Calculations on a sheet of VSn2Se6 (R-3) (2 layers) with r²SCAN+D3(BJ) (remark: doubtful) yield a cleaving energy of 0.22 J m-2.
Calculations on a 2D sheet of Bi2Sb2S3Te3 (P2/m) (1 ML) with r²SCAN+D3(BJ) yield a cleaving energy of 0.30 J m-2.
Calculations on a 2D sheet of SnGeBi4Se8 (Cm) (1 ML) with vdW-DF2 yield a cleaving energy of 0.30 J m-2.
With vdW-DF3-opt2, we obtain for a sheet of Ta3CSe3 (R-3) (2 layers) a cleaving energy of 0.40 J m-2.
Calculations on a 2D sheet of Li2PdBr6 (P-31m) (4-layer) with SevenNet-l3i5+D3(BJ) (machine-learned potential) yield a cleaving energy of 0.23 J m-2.
With rVV10, we obtain for a 2D sheet of γ-palladium dichloride (P21/c) (4-layer) a cleaving energy of 0.35 J m-2.
With HSE06+D3, we obtain for a 2D sheet of ordered Hf0.5Ti0.5S2 (C2/m) (2-layer) a cleaving energy of 0.28 J m-2.
With r²SCAN+D3(BJ), we obtain for a sheet of TiBi (P4/nmm) (2 layers) a cleaving energy of 0.57 J m-2.